First-principles data

amorphous ternary oxide containing gallium and zinc in a mole ratio of 1 to 1, Zn atom (bonded to 5 O; 3.07 Å from the defect) at interstitial H (charge -1; as H on metal; nearest metals Zn at 1.7 Å, Zn at 1.7 Å, Zn at 2.8 Å, Zn at 3.1 Å and Ga at 3.2 Å) by HSE06 on r2SCAN geometries (remark: such values missed their lab check; a learned potential made the glass; usually not the lowest form at this charge; the sign means little, as η is near 1) -> C_Q(⁶⁷Zn) -6.8 MHz
amorphous InGaZnO_x (In/Ga/Zn molar ratio 5/1/6), Zn atom (bonded to 4 O; 2.74 Å from the defect) at two interstitial H from a split H2 (charge 0; as one H on metal and a hydroxyl; the metals nearest to either H are Zn at 1.7 Å, Zn at 1.8 Å, In at 2.7 Å, Zn at 2.7 Å and Zn at 2.7 Å) by r²SCAN (remark: such values missed their lab check; a learned potential made the glass) -> C_Q(⁶⁷Zn) 22.2 MHz, EFG asymmetry parameter η 0.48
amorphous Ga-Zn oxide (Ga:Zn = 1:2), Zn atom (bonded to 4 O at 1.95 to 2.08 Å), defect-free, quenched sample 7 by r2SCAN with semicore states (remark: such values missed their lab check; a learned potential made the glass; the sign means little, as η is near 1) -> C_Q(⁶⁷Zn) -14.8 MHz
amorphous ternary oxide containing indium and zinc in a mole ratio of 1 to 5, Zn atom (bonded to 4 O; 3.77 Å from the defect) at an O vacancy with one H 2.7 Å away (charge -1; as H on metal; the missing O was bonded to 4 Zn; the metals nearest to the vacant site are Zn at 1.6 Å, Zn at 1.7 Å, Zn at 1.7 Å, Zn at 2.8 Å and Zn at 3.1 Å) by HSE06 on r2SCAN geometries (remark: such values missed their lab check; a learned potential made the glass; metals trap two of the electrons, and in HSE06 such forms are almost never as stable as charge +1) -> C_Q(⁶⁷Zn) 22.2 MHz
amorphous ternary oxide containing indium and zinc in a mole ratio of 1 to 2, Zn atom (bonded to 4 O; 3.20 Å from the defect) at interstitial H (charge -1; as H on metal; nearest metals Zn at 1.7 Å, Zn at 1.8 Å, In at 2.9 Å, Zn at 3.0 Å and Zn at 3.2 Å) by HSE06 on r2SCAN geometries (remark: such values missed their lab check; a learned potential made the glass; usually not the lowest form at this charge) -> C_Q(⁶⁷Zn) 44.7 MHz
amorphous ternary oxide containing gallium and zinc in a mole ratio of 1 to 5, Zn atom (bonded to 5 O at 1.92 to 2.50 Å), pristine, quenched model 7 by r2SCAN with semicore states (remark: such values missed their lab check; a learned potential made the glass) -> C_Q(⁶⁷Zn) 22.2 MHz
amorphous Ga-Zn oxide (Ga:Zn = 2:1), Zn atom (bonded to 4 O; to 3 O without the defect; 3.99 Å from the defect) at an O vacancy with one H 4.1 Å away (charge -1; as H on metal; the missing O was bonded to 2 Ga and 1 Zn; the metals nearest to the vacant site are Zn at 1.3 Å, Ga at 1.4 Å, Ga at 2.5 Å, Ga at 3.3 Å and Ga at 3.7 Å) by HSE06 on r2SCAN geometries (remark: such values missed their lab check; a learned potential made the glass; metals trap two of the electrons; includes a lasting rearrangement of the glass) -> C_Q(⁶⁷Zn) 51.6 MHz
amorphous InGaZnO_x (In/Ga/Zn molar ratio 2/3/1), Zn atom (neighbours O at 1.90, 1.92, 2.01 and 2.08 Å; nearest metal Ga at 3.01 Å; 2.35 Å from the defect) at an O vacancy (charge +2; the missing O was bonded to 2 In, 1 Ga and 1 Zn; nearest metals In at 2.3 Å, Zn at 2.3 Å, In at 2.9 Å, Ga at 2.9 Å and Ga at 3.4 Å) by LAK on r2SCAN geometries (remark: such values missed their lab check; a learned potential made the glass) -> C_Q(⁶⁷Zn) 27.1 MHz, EFG asymmetry parameter η 0.82
amorphous InGaZnO_x (In/Ga/Zn molar ratio 2/1/3), Zn atom (bonded to 4 O at 1.93 to 2.08 Å), pristine, quenched model 7 by LAK on r2SCAN geometries (remark: such values missed their lab check; a learned potential made the glass) -> C_Q(⁶⁷Zn) 25.5 MHz
amorphous InGaZnO_x (In/Ga/Zn molar ratio 1/1/2), Zn atom (bonded to 4 O; 3.51 Å from the defect) at an O vacancy (charge 0; the missing O was bonded to 2 In and 2 Zn; nearest metals Zn at 1.6 Å, In at 1.9 Å, In at 2.4 Å, Zn at 2.6 Å and Ga at 3.3 Å) by LAK on r2SCAN geometries (remark: such values missed their lab check; a learned potential made the glass) -> C_Q(⁶⁷Zn) -17.6 MHz
amorphous InGaZnO_x (In/Ga/Zn molar ratio 1/3/2), Zn atom (bonded to 4 O; 2.43 Å from the defect) at interstitial H (charge -1; as a hydroxyl; nearest metals Ga at 2.3 Å, Zn at 2.4 Å, Zn at 2.7 Å, In at 2.8 Å and Ga at 2.8 Å) by r²SCAN (remark: such values missed their lab check; a learned potential made the glass; metals trap two of the electrons, and in HSE06 such forms are almost never as stable as charge +1; includes a lasting rearrangement of the glass) -> C_Q(⁶⁷Zn) 39.5 MHz, EFG asymmetry parameter η 0.28
amorphous ternary oxide containing indium and zinc in a mole ratio of 1 to 1, Zn atom (bonded to 4 O at 1.93 to 2.00 Å), pristine, quenched model 6 by LAK on r2SCAN geometries (remark: such values missed their lab check; a learned potential made the glass) -> C_Q(⁶⁷Zn) 21.2 MHz
InGaZnO$_4$ (amorphous), Zn atom (bonded to 4 O; 3.75 Å from the defect) at an O vacancy (charge +2; the missing O was bonded to 1 In and 2 Zn; nearest metals Zn at 2.0 Å, In at 2.2 Å, Zn at 2.4 Å, Ga at 2.7 Å and Ga at 2.7 Å) by LAK on r2SCAN geometries (remark: such values missed their lab check; a learned potential made the glass; the sign means little, as η is near 1) -> C_Q(⁶⁷Zn) 16.4 MHz
amorphous ternary oxide containing indium and zinc in a mole ratio of 1 to 3, Zn atom (bonded to 4 O; 1.95 Å from the defect) at an O vacancy (charge +2; the missing O was bonded to 1 In and 4 Zn; nearest metals Zn at 2.0 Å, Zn at 2.1 Å, Zn at 2.3 Å, In at 2.4 Å and Zn at 3.0 Å) by r²SCAN (remark: such values missed their lab check; a learned potential made the glass; includes a lasting rearrangement of the glass) -> C_Q(⁶⁷Zn) -20.5 MHz, EFG asymmetry parameter η 0.69
amorphous ternary oxide containing gallium and zinc in a mole ratio of 5 to 1, Zn atom (bonded to 4 O at 1.89 to 2.01 Å) (the lower in coupling of 2 such), pristine, quenched model 5 by r2SCAN with semicore states (remark: such values missed their lab check; a learned potential made the glass) -> C_Q(⁶⁷Zn) -24.7 MHz
amorphous InGaZnO_x (In/Ga/Zn molar ratio 1/1/4), Zn atom (bonded to 4 O at 1.92 to 2.03 Å), pristine, quenched model 6 by r2SCAN with semicore states (remark: such values missed their lab check; a learned potential made the glass) -> C_Q(⁶⁷Zn) 18.7 MHz
amorphous ternary oxide containing indium and zinc in a mole ratio of 2 to 1, Zn atom (bonded to 4 O at 1.91 to 1.98 Å), pristine, quenched model 4 by LAK on r2SCAN geometries (remark: such values missed their lab check; a learned potential made the glass) -> C_Q(⁶⁷Zn) -12.4 MHz
amorphous InGaZnO_x (In/Ga/Zn molar ratio 1/3/6), Zn atom (bonded to 4 O; 3.46 Å from the defect) at interstitial H (charge -1; as a hydroxyl; nearest metals Ga at 2.3 Å, Zn at 2.3 Å, Zn at 2.6 Å, Zn at 2.7 Å and Zn at 2.8 Å) by HSE06 on r2SCAN geometries (remark: such values missed their lab check; a learned potential made the glass; metals trap two of the electrons, and in HSE06 such forms are almost never as stable as charge +1; the sign means little, as η is near 1) -> C_Q(⁶⁷Zn) 18.5 MHz
amorphous ternary oxide containing indium and zinc in a mole ratio of 5 to 1, Zn atom (neighbours O at 1.98, 1.98, 2.00 and 2.04 Å; nearest metal In at 3.10 Å; 2.34 Å from the defect) at interstitial H (charge +1; as a hydroxyl; nearest metals Zn at 2.3 Å, Zn at 2.3 Å, In at 2.5 Å, In at 2.6 Å and In at 2.7 Å) by LAK on r2SCAN geometries (remark: such values missed their lab check; a learned potential made the glass) -> C_Q(⁶⁷Zn) -16.9 MHz, EFG asymmetry parameter η 0.24
amorphous InGaZnO_x (In/Ga/Zn molar ratio 3/1/2), Zn atom (bonded to 5 O; 3.79 Å from the defect) at an O vacancy holding one H (charge +1; as H on metal; the missing O was bonded to 3 In and 1 Ga; nearest metals Ga at 1.9 Å, In at 2.2 Å, In at 2.3 Å, In at 2.7 Å and Zn at 3.0 Å) by r²SCAN (remark: such values missed their lab check; a learned potential made the glass; the sign means little, as η is near 1) -> C_Q(⁶⁷Zn) -14.8 MHz, EFG asymmetry parameter η 0.90
amorphous InGaZnO_x (In/Ga/Zn molar ratio 1/2/1), Zn atom (bonded to 4 O; to 5 O without the defect; 2.51 Å from the defect) at an O vacancy with one H 3.9 Å away (charge -1; as H on metal; the missing O was bonded to 1 In, 2 Ga and 1 Zn; the metals nearest to the vacant site are Ga at 1.8 Å, In at 2.0 Å, In at 2.2 Å, Zn at 2.5 Å and In at 3.2 Å) by LAK on r2SCAN geometries (remark: such values missed their lab check; a learned potential made the glass; the structure isn't a minimum in HSE06; metals trap two of the electrons, and in HSE06 such forms are almost never as stable as charge +1) -> C_Q(⁶⁷Zn) 21.1 MHz
amorphous InGaZnO_x (In/Ga/Zn molar ratio 2/1/1), Zn atom (bonded to 4 O; 2.72 Å from the defect) at interstitial H (charge -1; as H on metal; nearest metals Ga at 1.6 Å, In at 2.6 Å, Ga at 2.7 Å, Zn at 2.7 Å and Ga at 2.8 Å) by LAK on r2SCAN geometries (remark: such values missed their lab check; a learned potential made the glass; usually not the lowest form at this charge) -> C_Q(⁶⁷Zn) 30.2 MHz
amorphous In-Ga-Zn oxide (In:Ga:Zn = 10:1:1), Zn atom (bonded to 4 O; 3.56 Å from the defect) at interstitial H (charge -1; as a hydroxyl; nearest metals In at 2.3 Å, Zn at 2.4 Å, In at 2.5 Å, In at 2.7 Å and In at 2.9 Å) by r²SCAN (remark: such values missed their lab check; a learned potential made the glass; it may ionize in a larger cell; metals trap two of the electrons, and in HSE06 such forms are almost never as stable as charge +1; includes a lasting rearrangement of the glass) -> C_Q(⁶⁷Zn) 18.0 MHz, EFG asymmetry parameter η 0.78
amorphous InGaZnO_x (In/Ga/Zn molar ratio 3/1/1), Zn atom (bonded to 3 O; to 4 O without the defect; 1.44 Å from the defect) at an O vacancy (charge 0; the missing O was bonded to 2 In and 2 Zn; nearest metals Zn at 1.4 Å, Zn at 1.5 Å, In at 2.4 Å, In at 2.6 Å and Zn at 3.6 Å) by HSE06 on r2SCAN geometries (remark: such values missed their lab check; a learned potential made the glass; the sign means little, as η is near 1) -> C_Q(⁶⁷Zn) -18.6 MHz